Computed values

TaNi2 in I4/mmm, r²SCAN geometry by r²SCAN (remark: the lattice has imaginary phonons at 295 K in one or more functionals) -> product of bulk resistivity and electron mean free path for current along a, with constant mean free path 12.4 ×10⁻¹⁶ Ω m², resistivity–mean free path product for transport along c, constant-λ approximation 16.3 ×10⁻¹⁶ Ω m², ρλ product (constant mean free path, from the direction-averaged conductivity) 13.4 ×10⁻¹⁶ Ω m²
aqueous-phase reaction of OH⁻ and N(CH3)4⁺ with the silicon cluster model SiH(SiH3)2-SiH3 that breaks the Si–Si bond, 3 more waters included explicitly, 1 mol dm⁻³ etchant with its components already associated, proceeds associatively by LC-ωPBE-D3(BJ)/SMD//B3LYP-D4 (remark: this method missed its lab check; the change with temperature is unreliable) -> log10 of the Eyring rate constant per bond (s⁻¹) at 80 °C and 1 M preassociated etchant 0.6
one Ti atom on free-standing monolayer InSe with one Se vacancy in the upper face, at the transition state for passing through by r2SCAN+rVV10 -> distortion energy of the sheet 2.84 eV
cyclo[C(CHC)CCHCHCH]* → cyclo[C(CHC)CCCHCH]* + H* on the Al-terminated (100) surface of RuAl by harmonic transition-state theory on rev-vdW-DF2 (remark: this method missed its lab check on barriers) -> log10 of the rate constant of the forward reaction in s⁻¹ at 200 °C -0.8, log10 of the rate constant of the forward reaction in s⁻¹ at 300 °C 1.8, log10 of the rate constant of the forward reaction in s⁻¹ at 400 °C 3.6, log10 of the backward rate constant in site⁻¹ s⁻¹ at 300 °C and unit coverages 3.5